[r²SCAN] AlAu4Ba2Ge3 (#115): hyperbolic window width = 0.00 eV, interband ε_2 averaged over 800–2500 nm = 28
[r²SCAN] Zn2Ag5Ca (#71): hyperbolic window width = 0.00 eV, interband ε_2 averaged over 800–2500 nm = 45
[r²SCAN] Ga3Pt4Y2Si (#115): hyperbolic window width = 0.00 eV, interband ε_2 averaged over 800–2500 nm = 46
[r²SCAN] Sr2InSn (P4/mmm): hyperbolic window width = 0.00 eV, interband ε_2 averaged over 800–2500 nm = 27
[r²SCAN] Pd7Hg3Ba2O14 (#12): hyperbolic window width = 0.16 eV, interband ε_2 averaged over 800–2500 nm = 2.4
[r²SCAN] Mo4WV (#65): hyperbolic window width = 0.00 eV, interband ε_2 averaged over 800–2500 nm = 29
[r²SCAN] RuCo3 (#139): hyperbolic window width = 0.00 eV, interband ε_2 averaged over 800–2500 nm = 43
[r²SCAN] In3AuY (#107): hyperbolic window width = 0.02 eV, interband ε_2 averaged over 800–2500 nm = 40
[r²SCAN] CuNi2Mg (#139): hyperbolic window width = 0.00 eV, interband ε_2 averaged over 800–2500 nm = 28
[r²SCAN] Ga3Rh2La3 (#189): hyperbolic window width = 0.00 eV, interband ε_2 averaged over 800–2500 nm = 39
[r²SCAN] Ga7AgMg2 (#115): hyperbolic window width = 0.00 eV, interband ε_2 averaged over 800–2500 nm = 44
[r²SCAN] ordered Zn2Ga0.5Al0.5 (#47): hyperbolic window width = 0.00 eV, interband ε_2 averaged over 800–2500 nm = 50